Computed values

When B on Ga's site next to Mn on Ga's site in wurtzite GaN (P63mc) (charge +1, spin 3/2, about C1 symmetry, nucleus: Ga with 4 N at 1.94 to 1.98 Å, 3.12 Å from the atom with the most spin) is calculated with PBEsol on HSE06 geometries (remark: the isotropic part lacks core polarization), the A_iso(⁶⁹Ga) is 30.5 MHz and the axial hyperfine coupling constant b of ⁶⁹Ga (with A∥ = a + 2b) is 1.94 MHz.